Simulation summary

a 4-layer stack of MoSe2 in AbA BcB CaC AbA stacking (sites lettered from the bottom, anions in capitals) was studied in r²SCAN+rVV10 (remark: not checked against measurements), where its per-interface interlayer cohesive energy equals 21.70 meV Å⁻².
a stack of α-In2Se3-type Ga2Se3 (fourfold side up), α-In2Se3-type Ga2Se3 (fourfold side up) and α-In2Se3-type Ga2Se3 (fourfold side down) (bottom to top) in AcBbA BaCcB CaAbC stacking (sites labeled bottom to top, uppercase for anions and lowercase for cations) was studied in LDA (remark: not checked against measurements; rough, as the gap is nearly or fully closed; the LDA lacks long-range dispersion), where its per-interface interlayer cohesive energy equals 9.42 meV Å⁻².
the parallel HfSe2 (top)/GaSe (bottom) heterobilayer switched from AbbA BcA to AbbA CaB stacking by interlayer sliding (anion positions in capital letters, lowest plane first, strained to remove the lattice mismatch) was studied in LDA (remark: not checked against measurements; the LDA lacks long-range dispersion), where its interlayer binding energy (in AbbA BcA stacking) equals 11.29 meV/Å².
Within rev-vdW-DF2, a stack of two identically oriented WS2 monolayers gliding from the AbA BcB to the AbA CaC arrangement (-1% equibiaxial strain, bottom-up stacking notation, uppercase anions) (remark: not checked against measurements; sensitive to the choice of valence shells) is found to have an interlayer binding energy per unit area of 22.43 meV Å⁻², an energy barrier for interlayer sliding of 14.72 meV per unit cell, an interlayer slip barrier per unit interface area of 1.725 meV Å⁻² and a theoretical shear strength for interlayer slip of 483 MPa.
Within r²SCAN+rVV10, a 6-layer stack of BN in Ab Bc Ab Bc Ab Bc stacking (sites labeled bottom to top, uppercase for anions and lowercase for cations) (remark: not checked against measurements) is found to have a per-interface interlayer cohesive energy of 21.72 meV Å⁻².
Within r²SCAN+rVV10, WSe2 with 4 layers stacked AbA, CaC, AbA, BaB from the bottom up (sites labeled bottom to top, uppercase for anions and lowercase for cations) (remark: not checked against measurements) is found to have a per-interface interlayer cohesive energy of 22.03 meV Å⁻², an electrostatic potential step Δφ across the slab (vacuum above minus below) of -0.4 mV and an out-of-plane dipole moment per unit area P_2D (positive upward) of -0.004 pC/m.
a stack of MoSe2, WSe2 and WSe2 (bottom to top) in AbA BcB AbA stacking (anion positions in capital letters, lowest plane first, strained to remove the lattice mismatch) was studied in LDA (remark: not checked against measurements; the LDA lacks long-range dispersion), where its per-interface interlayer cohesive energy equals 12.54 meV Å⁻².
Within r²SCAN+rVV10, few-layer MoS2 (N = 3) with an AbA-BcB-CaC stacking pattern (sites labeled bottom to top, uppercase for anions and lowercase for cations) (remark: not checked against measurements) is found to have a per-interface interlayer cohesive energy of 21.90 meV Å⁻².
monolayer MoSe2 supported by a polar CuBiP2Se6 monolayer (2×2/1×1 stack, matching strain applied to the polar layer, its Cu-free side facing MoSe2 and its polarization P pointing away) was studied in optB86b-vdW (remark: not checked against measurements), where its interlayer binding energy per unit area equals 20.12 meV Å⁻², its vdW gap d_vdW (atomic plane to atomic plane) equals 3.360 angstrom and its out-of-plane electrostatic potential difference Δφ, vacuum above minus below equals -0.344 V.
Within LDA, an antiparallel HfSe2 bilayer undergoing an interlayer translation from the AbC AcB to the AbC BaC registry (+2% equibiaxial strain, bottom-up stacking notation, uppercase anions) (remark: not checked against measurements; the LDA lacks long-range dispersion) is found to have an interlayer binding energy per unit area of 11.00 meV Å⁻².
an antiparallel bilayer of SnS2 on GaSe sliding from AbbA BaC to AbbA CbA stacking (anion positions in capital letters, lowest plane first, strained to remove the lattice mismatch) was studied in rev-vdW-DF2 (remark: not checked against measurements; sensitive to the choice of valence shells), where its interlayer binding energy (in AbbA CbA stacking) equals 16.68 meV/Å², its sliding barrier (out of AbbA CbA stacking) equals 19.19 meV per unit cell, its sliding barrier per area (out of AbbA CbA stacking) equals 1.594 meV/Å², its sliding barrier (out of AbbA BaC stacking) equals 14.83 meV per unit cell and its peak interlayer shear stress (out of AbbA CbA stacking) equals 368 MPa.
Within r²SCAN+rVV10, monolayer PtSe2 on a polar monolayer of α-In2Se3-type Ga2S3 (1×1 on 1×1 cells, the polar layer strained to fit, the polar layer's dipole towards PtSe2, which lies on its fourfold side) (remark: not checked against measurements) is found to have an interlayer binding energy per unit area of 16.64 meV Å⁻², a vdW gap d_vdW (atomic plane to atomic plane) of 3.090 angstrom, an out-of-plane electrostatic potential difference Δφ, vacuum above minus below of 1.342 V and an areal density of electrons transferred from the polar layer to PtSe2 of 4.34 ×10¹² cm⁻².
a 3-layer stack of WSi2N4 in AbBcBbA BcCaCcB AbBcBbA stacking (sites labeled bottom to top, uppercase for anions and lowercase for cations) was studied in r²SCAN+rVV10 (remark: not checked against measurements), where its per-interface interlayer cohesive energy equals 27.52 meV Å⁻², its electrostatic potential step Δφ across the slab (vacuum above minus below) equals 0.0 mV and its out-of-plane dipole moment per unit area P_2D (positive upward) equals 0.000 pC/m.
Within optB86b-vdW, a bilayer of MoSSe (S-Mo-Se from the bottom) on MoSSe (Se-Mo-S from the bottom) sliding from AbA BaB to AbA CbC stacking (sites labeled bottom to top, uppercase for anions and lowercase for cations) (remark: not checked against measurements; sensitive to the choice of valence shells) is found to have a binding energy between AbA BaB-stacked layers of 24.89 meV Å⁻², a sliding energy barrier from AbA BaB stacking of 18.11 meV per unit cell, a sliding barrier per area (initial stacking AbA BaB) of 2.010 meV Å⁻², a sliding energy barrier from AbA CbC stacking of 10.00 meV per unit cell and a peak interlayer shear stress on sliding from AbA BaB stacking of 481 MPa.
Within LDA, a WS2/MoS2/WS2 trilayer with AbA BcB AbA stacking (bottom to top) (anion positions in capital letters, lowest plane first, strained to remove the lattice mismatch) (remark: not checked against measurements; the LDA lacks long-range dispersion) is found to have a per-interface interlayer cohesive energy of 12.57 meV Å⁻².
2L α-In2Se3 (tetrahedral sides outward, AbBcA/BaCcB → AbBcA/CbAaC sliding) (+1% equibiaxial strain, bottom-up stacking notation, uppercase anions) was studied in LDA (remark: not checked against measurements; the LDA lacks long-range dispersion), where its interlayer binding energy per unit area equals 11.83 meV Å⁻².
Within optB86b-vdW, monolayer BN on a polar monolayer of α-In2Se3-type In2Te3 (√3×√3 on 1×1 cells, rotated by 30°, the polar layer strained to fit, the polar layer's dipole towards BN, which lies on its fourfold side) (remark: not checked against measurements) is found to have an interlayer binding energy per unit area of 16.73 meV Å⁻², a vdW gap d_vdW (atomic plane to atomic plane) of 3.570 angstrom and an out-of-plane electrostatic potential difference Δφ, vacuum above minus below of 1.046 V.
an antiparallel bilayer of PtS2 sliding from AbC AcB to AbC BaC stacking (at +4% biaxial strain, sites lettered from the bottom, anions in capitals) was studied in optB86b-vdW (remark: not checked against measurements; sensitive to the choice of valence shells), where its interlayer binding energy per unit area equals 24.40 meV Å⁻², its energy barrier for interlayer sliding equals 28.76 meV per unit cell, its interlayer slip barrier per unit interface area equals 2.445 meV Å⁻² and its theoretical shear strength for interlayer slip equals 580 MPa.
a bilayer of α-In2Se3-type Ga2S3 (fourfold side up) on α-In2Se3-type Ga2S3 (fourfold side down) sliding from AbBcA BcAaB to AbBcA CaBbC stacking (sites lettered from the bottom, anions in capitals) was studied in rev-vdW-DF2 (remark: not checked against measurements; sensitive to the choice of valence shells), where its interlayer binding energy (in AbBcA BcAaB stacking) equals 17.37 meV/Å² and its peak interlayer shear stress (out of AbBcA BcAaB stacking) equals 390 MPa.
Within LDA, parallel-aligned bilayer H-MoTe2 during the sliding transition from AbA-BcB to AbA-CaC (-4% equibiaxial strain, bottom-up stacking notation, uppercase anions) (remark: not checked against measurements; the LDA lacks long-range dispersion) is found to have an interlayer binding energy per unit area of 12.94 meV Å⁻².
Within LDA, an antiparallel bilayer of SnSe2 sliding from AbC AcB to AbC BaC stacking (sites lettered from the bottom, anions in capitals) (remark: not checked against measurements; the LDA lacks long-range dispersion) is found to have an interlayer binding energy per unit area of 13.88 meV Å⁻².
Within LDA, an antiparallel bilayer of PtSe2 sliding from AbC AcB to AbC BaC stacking (at +4% biaxial strain, sites lettered from the bottom, anions in capitals) (remark: not checked against measurements; the LDA lacks long-range dispersion) is found to have an interlayer binding energy per unit area of 19.66 meV Å⁻².
single-layer SnS2 stacked on polar single-layer Ga2Se3 with the α-In2Se3 structure (1×1/1×1 stacking, polar layer strained to match, polarization pointing toward SnS2 on its tetrahedral side) was studied in optB86b-vdW (remark: not checked against measurements; rough, as the gap is nearly or fully closed), where its interlayer binding energy per unit area equals 21.23 meV Å⁻² and its vdW gap d_vdW (atomic plane to atomic plane) equals 3.070 angstrom.
Within rev-vdW-DF2, a parallel bilayer of boron phosphide on MoS2 sliding from AbA Bc to AbA Ca stacking (sites lettered from the bottom, anions in capitals, strained to a common lattice) (remark: not checked against measurements; sensitive to the choice of valence shells) is found to have an interlayer binding energy (in AbA Bc stacking) of 22.88 meV/Å².